{"compound": "Co adatom on Al(111)", "method": "PBEsol", "remark": "the same calculation in r2SCAN+rVV10 missed its lab check on barriers; functionals disagree on its spin", "surface migration energy by the hopping mechanism, easiest direction [eV]": 0.208, "Ea (exchange mechanism, adatom with surface atom) [eV]": 0.096}
{"compound": "aqueous reaction Si(NHSiH3)2F-NHSiH3 + HF + H3PO4 (Si–N cleavage, silicon nitride cluster model)", "system": "extra explicit H2O: 3, etchant: 1 mol/L, preassociated, mechanism: associative", "method": "ωB97M-V/C-PCM//B3LYP-D4", "remark": "this method missed its lab check; the change with temperature is unreliable; ωB97M-V's Si-N barriers are far below those from measured etch rates", "decadic logarithm of the Eyring–Polanyi rate per bond in s⁻¹ at 80 °C with the pre-formed etchant complex at 1 mol dm⁻³": 3.9, "decadic logarithm of the Eyring–Polanyi rate per bond in s⁻¹ at 160 °C with the pre-formed etchant complex at 1 mol dm⁻³": 3.8}
{"compound": "elementary step SiH2CH3* + * → CH3* + SiH2* on Si-terminated Mo5Si3(110)", "method": "harmonic transition-state theory on rev-vdW-DF2", "remark": "this method missed its lab check on barriers", "decadic logarithm of the forward rate coefficient in s⁻¹ at 200 °C": -6.0, "decadic logarithm of the forward rate coefficient in s⁻¹ at 300 °C": -2.8, "decadic logarithm of the forward rate coefficient in s⁻¹ at 400 °C": -0.5, "log10 of the reverse rate constant in s⁻¹ at 300 °C, per site at unit coverages": 1.4}
{"compound": "pristine (111) facet of Au", "system": "ordered monolayer of the thiol C7H8S (R-SH → RS* + ½ H2, R = benzyl), Γ = 3.43 molecules nm⁻², 1/cell", "method": "rev-vdW-DF2", "remark": "this kind of calculation missed its lab check; without the metal adatoms that real thiolates bind; such tilts were far too large; without the herringbone reconstruction", "tilt angle of the tails relative to the surface normal [deg]": 50}
{"compound": "(11-21) twin in WC-type TaN", "method": "r2SCAN", "r_void,max (void center to nearest nucleus) [Å]": 1.85}
{"compound": "GePt3", "space_group": "I4/mcm, tetragonal", "system": "crystal structure from r2SCAN", "method": "PBEsol", "remark": "the lattice has imaginary phonons at 295 K in one or more functionals", "product of bulk resistivity and electron mean free path for current along a, with constant mean free path [×10⁻¹⁶ Ω m²]": 51.8, "ρλ along the c axis at constant λ [×10⁻¹⁶ Ω m²]": 60.4, "ρ·λ (constant-MFP model, with ρ taken as 3/Tr σ) [×10⁻¹⁶ Ω m²]": 54.4}
{"compound": "Ru(tmm)(CO) adsorbed on Ru/Si-terminated CsCl-type RuSi(110)", "system": "tmm: trimethylenemethane", "method": "rev-vdW-DF2", "nearest surface Si distance from adsorbate Ru [Å]": 2.25, "shortest Ru_ads–Ru_surf distance [Å]": 2.73, "nearest surface Ru distance from adsorbate C [Å]": 2.17, "largest Ru-C bond length inside the adsorbate [Å]": 2.21, "longest C-C bond length in the adsorbate [Å]": 1.50, "intra-adsorbate C–O bond length [Å]": 1.18}
{"compound": "the aqueous oxidation of the Si-Si bond of SiH2(OH)-SiH2PH2 (a cluster model of phosphorus-doped silicon) by peracetic acid", "system": "3 further explicit waters, etchant at 1 mol/L, multistep oxidation", "method": "ωB97M-V/C-PCM//B3LYP-D4", "remark": "this method missed its lab check; in ωB97M-V/SMD it lies below a neighboring minimum, so is no barrier from that side", "ΔG(separated reactants → TS1) for Si-O formation with 2 H transfers at 25 °C [kJ/mol]": 86.4}
{"compound": "otherwise H-terminated Ge0.875Sn0.125(001)-(2×1), coherently strained to Ge (−1.9% strain)", "system": "reaction Ge2H6(g) → GeH3* + GeH3* (dissociative adsorption) at the two atoms of one dimer (bare Ge and bare Ge), 2.56 nm² surface cell", "method": "transition-state theory on RPBE//r2SCAN+rVV10", "remark": "r2SCAN+rVV10 missed its lab check on barriers; one random arrangement of the alloy", "log rate (base 10, s⁻¹ per free site) with the gas at 1 Torr as the initial state, at 300 °C": -8.4, "log rate (base 10, s⁻¹ per free site) with the gas at 1 Torr as the initial state, at 400 °C": -7.0, "log rate (base 10, s⁻¹ per free site) with the gas at 1 Torr as the initial state, at 500 °C": -5.9}
{"compound": "layered hexagonal (held flat) AlN with Ca on 12.5% of the cation sites and Zr on 12.5% of the cation sites", "system": "stress-free, one quasi-random Al36Ca6Zr6N48 cell", "method": "r2SCAN+rVV10", "average volume per cation [Å³]": 22.23, "c/a axial ratio": 1.274}
{"compound": "BH3 adsorption complex on OH-covered amorphous SiO2, with 4.1 OH groups/nm²", "system": "undissociated, 0.69 molecules/nm²", "method": "HSE06-D3//r2SCAN+rVV10", "remark": "the same calculation in r2SCAN+rVV10 missed its lab check; one small patch, and a learned potential made the glass; counts from the monomer, though the vapour can be largely dimers; the surface is metastable, as it has a lower form; at best metastable, as a reacted form is lower in r2SCAN+rVV10", "adsorption energy, defined as E(adsorbate/surface) − E(surface) − E(free adsorbate) [eV]": -1.01}
{"compound": "V_O–H complex near the a-Al2O3/a-InGaZnO4 interface", "system": "2.5 Å into the a-InGaZnO4 from interface 2", "method": "r2SCAN", "remark": "one site in one model; the passivant doesn't stay bonded at the defect; its depth differs with its charge; this method missed its lab check", "length of the O-H bond, charge +3 [Å]": 0.970, "O-H stretch harmonic vibrational frequency in the +3 charge state [cm⁻¹]": 3701, "anharmonic ν(O-H), q = +3 [cm⁻¹]": 3527, "harmonic ν̃(O–D) for defect charge +3 [cm⁻¹]": 2694, "anharmonic O-D stretching frequency, charge state +3 [cm⁻¹]": 2601}
{"compound": "pristine (100) surface of TiN", "system": "Hf(NO3)4 adsorbed, 1.16 nm² supercell", "method": "transition-state theory on r2SCAN+rVV10", "remark": "not checked against measurements; a lower, reacted state exists; the adsorbed molecule has a nearly broken bond", "Arrhenius desorption activation energy of the intact molecule at 250 °C [eV]": 5.58, "log10 of the pre-exponential factor for molecular desorption in s⁻¹ at 250 °C": 21.4, "log10 k_des (k_des in s⁻¹) for desorption of the intact molecule at 150 °C": -45.2, "log10 k_des (k_des in s⁻¹) for desorption of the intact molecule at 250 °C": -32.4, "log10 k_des (k_des in s⁻¹) for desorption of the intact molecule at 350 °C": -23.8, "log10 k_des (k_des in s⁻¹) for desorption of the intact molecule at 450 °C": -17.6}
{"compound": "oxygen interstitial in low-density a-InGaZnO4 with a density of 5.53 g cm⁻³", "system": "site forming a peroxide in charge state 0, one O bonded to Ga (1.91 Å) and Zn (2.02 Å), the other to Zn (1.90 Å) and In (2.20 Å)", "method": "DD-PBE0", "remark": "a learned potential made the glass; not checked against measurements, and a related check on crystals missed; a single hole may be bound too weakly; one site in one model; includes a lasting rearrangement of the glass; a lower form of another sort isn't counted", "effective U of the defect [eV]": -0.86}
{"compound": "benzaldehyde adsorbed on Si0.5Ge0.5(100)-(2×1), with one H on each dimer atom", "system": "undissociated, 0.82 molecules/nm²", "method": "RPBE-D3//r2SCAN+rVV10", "remark": "not checked against measurements; one random arrangement of the alloy; at best metastable, as a reacted form is lower in r2SCAN+rVV10", "adsorption energy, defined as E(adsorbate/surface) − E(surface) − E(free adsorbate) [eV]": -0.36}
{"compound": "gas-phase reaction Rh(Me-amd)3 + NH3 → Rh(NH2)(Me-amd)2 + HMe-amd", "system": "Me-amd: N,N'-dimethylacetamidinato", "method": "PBE0-D3(BJ)", "remark": "not checked against measurements; the saddle lies below the separated products; the reactants first form a complex; the barrier from the reactants' complex may be much higher", "one-step barrier height in enthalpy at 298 K with respect to the free reactants [kJ/mol]": -34.7, "activation entropy at 298 K and 1 bar for a single step, relative to separated reactants [J/(mol K)]": -190}
{"compound": "hydrogenated amorphous silicon carbonitride (SiCN:H) with 39% H (modelled as Si36N22C28H54)", "system": "reaction Si-CH3 + HBr → Si-Br + CH4 of one molecule with one Si-CH3 bond, at one 1.86 Å bond picked as typical, with the attacked Si bonded to 2 N and 2 C, and the leaving C to 3 H and 1 Si at angles of 110°, 110° and 113° to the bond", "method": "r2SCAN+rVV10", "remark": "this method missed its lab check on reaction energies; the glass is a bond-switching model", "reaction energy (relative to the gas-phase molecule and pristine glass, by-product in the gas phase, negative if exothermic) [eV]": -1.26}
{"compound": "loss of F⁻ from RuF2(CO)4 on gas-phase electron attachment to leave neutral RuF(CO)4", "method": "ωB97M-V//ωB97X-D3(BJ)", "remark": "not checked against measurements", "thermodynamic threshold (T = 0 K) [eV]": 0.65}
{"compound": "O2Zr", "space_group": "P42/nmc, tetragonal", "system": "selenium-on-oxygen substitution", "method": "HSE06", "remark": "the host's gap may be too narrow", "transition level ε(2+/0) measured from the VBM [eV]": 2.78, "transition level ε(2+/0) measured down from the CBM [eV]": 2.95}
{"compound": "gaseous Ru(NH3)", "system": "name: ammineruthenium", "method": "B2GP-PLYP-D3(BJ)//ωB97X-D3(BJ)", "remark": "the triplet is spin-contaminated, so the true gap may differ much; a ground state's spin is unsure", "spin-state splitting E_triplet − E_quintet (no ZPE) [eV]": 0.05}
{"compound": "gas-phase reaction Ti(NiPr2)(OMe)3 → TiH(OMe)3 + iPrN=CMe2", "method": "PBE0-D3(BJ)", "absolute value of the TS imaginary frequency [cm⁻¹]": 166, "r‡(C···H), breaking [Å]": 1.955, "r‡(Ti···N), breaking [Å]": 2.325, "dTS(Ti-H), forming bond [Å]": 1.747}
{"compound": "Σ5 (310)[001] symmetric tilt coincidence-site-lattice boundary in CsCl-type NiAl with Mn occupying the Al site", "system": "1 solute atom per 0.78 nm²", "method": "RPBE", "remark": "not checked against measurements", "solute-induced change in the work of separation per solute atom in the Rice-Wang model, lowest-energy site on either fracture surface (negative = embrittling) [eV]": -0.12}
{"compound": "SiH3(NiPr2) on clean Ir(111)", "system": "undissociated, 0.98 molecules/nm²", "method": "vdW-DF2", "remark": "the same calculation in r2SCAN+rVV10 missed its lab check; at best metastable, as a reacted form is lower in r2SCAN+rVV10", "adsorption energy, defined as E(adsorbate/surface) − E(surface) − E(free adsorbate) [eV]": -0.62}
{"compound": "conversion of hexafluoroacetylacetonate and N2H4 to hexafluoroacetylacetone (enol) and NH2NH on ruthenium (0001) (all species adsorbed)", "system": "Hhfac: hexafluoroacetylacetone (enol), hfac: hexafluoroacetylacetonate", "method": "RPBE//rev-vdW-DF2", "remark": "a lower minimum lies just before the saddle", "activation barrier from reactants adsorbed at infinite separation [eV]": 0.33}